| compound | system | method | remark | result |
|---|---|---|---|---|
| Bi-doped polar orthorhombic ZrO2 (Pca2₁) with Bi on 18.8% of cation sites and charge-compensating vacancies on 4.69% of O sites | no applied stress, one SQS realization with cell contents Zr26Bi6O61 | r²SCAN+rVV10 | a more distorted form of the stress-free polar phase is lower | mean Bader net atomic charge on bismuth 1.96 e; mean Bader net atomic charge on zirconium 2.68 e; mean Bader net atomic charge on oxygen -1.33 e |
| Bi-doped antipolar orthorhombic Pbca Hf0.5Zr0.5O2 with 18.8% Bi on the cation sites and 4.69% charge-compensating O vacancies on the O sites | no applied stress, one SQS realization with cell contents Hf13Zr13Bi6O61 | r²SCAN+rVV10 | - | mean Bader net atomic charge on bismuth 1.96 e; mean Bader net atomic charge on hafnium 2.72 e; mean Bader net atomic charge on zirconium 2.68 e; mean Bader net atomic charge on oxygen -1.34 e |